Simulation summary

KBBF (KBe2BO3F2), neutral V_K center, supercell size: 36 atoms, reference: pure elements by SevenNet-0 (machine-learned potential) → ΔEf 4.64 eV
NaTl-type LiZn [Fd-3m], (111) surface, 17.8 Å film by DFT-PBE → WF 2.79 eV
InGa2N3 (1 0 0) [Cmc21], 5.0 Å thick layer by DFT-PBEsol → nearest-neighbor distance averaged over all atoms 1.903 Å, film thickness (nucleus to nucleus) 3.561 Å, shortest interatomic distance 1.837 Å
ZrSiC2 [Pmc21] by DFT-PBE → average DOS within approximately ±0.4 eV of the Fermi level 0.060 states/eV per atom
Ni2Al5 [R-3m] by EAM (force field) → bulk modulus B 117 GPa
MgZnSn2O6 [R3], In substituting for Sn (site 2 of 2), 1 in 8 by MACE-MPA-0 (machine-learned potential) → substitution energy 1.19 eV
BaCaZr2O6 [Fm-3m] by DFT-PBEsol (remark: doubtful: the cell and its end members may not have kept one structure) → mixing energy relative to BaZrO3 and CaZrO3 in the Pm-3m structure 6.353 meV atom⁻¹
rhombohedral graphite (C) [R-3m], F substituting for C, 1 in 32 by DFT-PBE → total spin magnetic moment of the cell 0.977 Bohr magnetons, largest local spin magnetic moment μ_spin 0.072 Bohr magnetons
Ga2Al3PAs4 [I-4m2] by DFT-PBE → CBM effective mass 0.16 m₀
KAgBr2 (10-10) [P-3m1], 14.7 Å thick layer by DFT-PBEsol → electron affinity (EA) 3.34 eV
β-Sn3N4 [P63/m], (0001) surface, 3.4 Å film by DFT-PBEsol → surface energy 0.91 J m-2
TaS2 [R-3m], sheet, 2 layers by optB88-vdW → cleaving energy 0.55 J m-2
TiWO4 (1 0 0) [I-4m2], 5.8 Å thick layer by DFT-PBEsol → average DOS within approximately ±0.2 eV of the Fermi level 0.505 states/eV per atom
In3GaAlP5 (0 1 0) [Imm2], 8.1 Å thick layer by DFT-r2SCAN → electron affinity (EA) 4.08 eV
enargite-type Cu3PS4, neutral H_i center, 32-atom supercell by DFT-PBEsol (remark: doubtful) → total spin magnetic moment of the cell 0.406 Bohr magnetons, largest local spin magnetic moment μ_spin 0.056 Bohr magnetons
Si3C [P-4m2], (001) biaxial strain, ε∥ = +1.2% by AM05 → average DOS within approximately ±0.4 eV of the Fermi level 0.136 states/eV per atom
Ga3AlAs3Sb [Cm], (010) surface, 6.1 Å film by DFT-PBEsol → surface energy 0.69 J m-2
LaPd2Sb2 [P4/nmm], Ca substituting for La, 1 in 6 by DFT (LDA) → average DOS within approximately ±0.4 eV of the Fermi level 0.401 states/eV per atom
Hf3ZrSSe7 [Cm], atomically thin sheet, 1 monolayer by HSE06@PBE → computed direct band gap 1.312 eV
InGaSSe [R3m], atomically thin sheet, number of layers: 2 by PBE+D3(BJ) → computed band gap 1.13 eV
Hf2CSn MAX phase, B_C center, 1 in every 8 substituted by DFT-PBE (remark: doubtful) → average DOS within approximately ±0.4 eV of the Fermi level 0.318 states/eV per atom
PtMoSe3Te [P3m1], I substituting for Te, 1 in 4 by PET-MAD-S 1.6 (machine-learned potential) (remark: doubtful: it includes the strain energy of another functional's geometry) → substitution energy 0.87 eV
HfZr2SnO8 [P-42m] by vdW-DF (remark: doubtful) → reciprocal of the direction-averaged inverse hole effective mass 1.971 m₀
InGaS2 [P-6m2], neutral V_In center, 32-atom supercell by PBE+D3(BJ) (remark: doubtful: the moment doesn't fit the electron count, so bands are partly filled on this k-mesh) → total spin magnetic moment of the cell 0.555 Bohr magnetons, largest local spin magnetic moment μ_spin 0.027 Bohr magnetons
Co3V2Si4 [P-3m1], neutral Co vacancy (next to 8 Si), 36-atom cell, from the pure elements by DFT-PBEsol → ΔEf 2.76 eV
CdIn3 (0001) [P63/mmc], 8.1 Å thick layer by PET-OMat-S (machine-learned potential) → surface energy 0.23 J m-2
wurtzite ZnTe (11-20) [P63mc], 4.3 Å thick layer by DFT (LDA) (remark: doubtful: it includes the strain energy of another functional's geometry) → surface energy 0.42 J m-2; vs measured: ZnTe (F-43m): surface energy 0.56 J/m² ((110) face, fracture energy, fracture experiments)
B3P2Sb [P3m1], (11-20) surface, 6.8 Å film by PET-OMAD-S (machine-learned potential) → surface energy 1.42 J m-2
SnSiGe2 (11-20) [R3m], H-capped slab of thickness 8.2 Å by DFT-PBEsol → ionisation energy 4.52 eV
Fe4Co [C2/c] by DFT-PBEsol → enthalpy of formation 0.01 eV atom⁻¹
Y2Sc2Si3 [P-6m2], P substituting for Si (8-fold site), 1 in 12 by DFT-PBEsol → average DOS within approximately ±0.4 eV of the Fermi level 0.576 states/eV per atom
ScBi2AlO6 [R3] by r²SCANh → computed width of the largest electronic gap close to EF 4.055 eV, computed energy gap between occupied and unoccupied states 4.055 eV